First-principles data

* gallium phosphide (GaP), Na replacing Ga: DD-RSH-CAM (remark: this charge state isn't settled) closest sodium–phosphorus distance, charge state +1 2.70 Å, Na displacement from the ideal lattice site, charge state +1 0.85 Å
* zinc-blende AlP (space group F-43m), Na on Al's site: DD-RSH-CAM closest sodium–phosphorus distance, charge state -1 2.57 Å, Na displacement from the ideal lattice site, charge state -1 0.24 Å